First-principles data

Within DFT (LDA), a 2D slab of VS2 is found to have a vacuum work function of 6.1 eV.